Calculated properties

DD-PBE0 run on N on O's site in amorphous InGaZnO4 (cooled at 3 K/ps) (remark: a learned potential made the glass; not checked against measurements, and a related check on crystals missed) finished: site-to-site standard deviation of the +1/-1 thermodynamic transition level = 0.21 eV, site-to-site spread (1σ) in the (+1/-1) defect level position above Ev = 0.21 eV